Simulation summary

At the HISS+SOC level, Nb2WB6 [R-3m] shows a calculated E_g of 0.0 eV.

At the DFT-LDA level, ordered In0.6Al0.4As [Imm2] (remark: doubtful: the gap is so narrow that the bands may be inverted) shows a hole effective mass (harmonic mean over directions) of 0.057 m0.

At the HSE06 hybrid DFT level, ordered Ga0.5Al0.5N [P4/mmm] (at 3 GPa) shows a minimum optical phonon frequency ω_min at the Γ point (imaginary modes negative) of 239.0 cm^-1.

At the GGA-PBEsol level, W3TiC2Si2 [P3m1] shows a calculated E_g of 0.0 eV.

At the GGA-PBEsol level, ordered Zr0.5Ti0.5Si [Pmn21] shows a density of electronic states g(E) within roughly 0.2 eV on either side of the Fermi level of 0.294 states/eV per atom, an arithmetic mean of the Voigt and Reuss shear moduli of 101.0 GPa, a Hill-averaged Young's modulus of 248.3 GPa, a VRH Poisson's ratio of 0.230, a longitudinal sound speed in the polycrystalline material of 7.515 km s⁻¹ and a speed of sound (shear waves, polycrystal) of 4.452 km s⁻¹.

Experimentally, unstrained TaSe2 (2H, P63/mmc) has a band gap of 0 eV (a metal, no gap). According to HSE06+D3(BJ), 2H-TaSe2 [P63/mmc] (sheared by +2.25% between the [1-100] and [0001] axes) has a calculated E_g of 0.0 eV.

At the r2SCAN meta-GGA level, Y3AlO [Pm-3m] shows a density of electronic states g(E) within roughly 0.4 eV on either side of the Fermi level of 0.584 states/eV per atom.

In experiments on unstrained FePt3 (Pm-3m), the ordered moment is 3.3 μB (for Fe). At the HSE06 hybrid DFT level, L12 FePt3 (biaxially strained by -0.8% in the (001) plane) (remark: not the ground state) shows a density of electronic states g(E) within roughly 0.2 eV on either side of the Fermi level of 0.342 states/eV per atom, a spin polarisation of the electronic states near the Fermi level of -19.38 %, a highest spin magnetic moment among all atomic sites of 3.847 μ_B, an E_strain of 2.018 meV atom⁻¹ and a ⟨σ_∥⟩ (tension positive) of -2.590 GPa.